Calculated properties

[r2SCAN+rVV10] methylated amorphous SiO2 as a model for SiOCH, with 2.8 Si–CH3 nm⁻² and 1.4 OH nm⁻², reaction O-H* + CoCp2 → O-Co(C5H5)* + CpH (CoCp2 = bis(cyclopentadienyl)cobalt), slab cell with a surface area of 1.45 nm² (remark: this method missed its lab check on barriers; a spin crossing wasn't calculated; one patch of a glass that a learned potential made; the slab may have a lower form): activation barrier from the adsorbed state = 1.20 eV, transition-state energy relative to the separated reactants = 0.50 eV
[r2SCAN meta-GGA] low-density a-InGaZnO4 model with ρ = 4.75 g·cm⁻³, 10 O atoms (those within 4 Å of the defect) at an O vacancy (charge +2; the missing O was bonded to 2 In and 1 Ga; nearest metals Ga at 2.0 Å, In at 2.4 Å, Zn at 2.8 Å, Ga at 2.8 Å and In at 2.8 Å) (remark: not checked against measurements; a learned potential made the glass; includes a lasting rearrangement of the glass; without the cell's charged background, about 0.2 eV higher per unit of positive charge): average O 1s XPS binding-energy shift (initial-state approximation, referenced to the same atoms without the defect) = 0.36 eV